Crystal, Space group, System, Theory, Result
C2 Pb1 Si2 Sn1, P3m1, on the lattice of TiSi2C2Sn, LDA, DOS near E_F (about ±0.2 eV) 0.277 states/eV per atom
Al2AsSb, Pmm2, -, PBEsol, DOS near E_F (about ±0.2 eV) 0.327 states/eV per atom; average electron speed at the Fermi level 10.41 10⁵ m/s